Calculated properties

Q: What does HSE06 ΔSCF on r2SCAN geometries give for substitutional Cd on the Ga site paired with substitutional Si on the Ga site (CdGa–SiGa) in gallium(III) nitride (GaN) (charge 0, atom: Cd with 4 N at 2.17 to 2.23 Å, part of the defect) (remark: such values missed their lab check, which had only other elements)?
A: The core-level Cd 3d binding-energy shift (relative to Cd on Ga's site at charge -1) is 0.52 eV.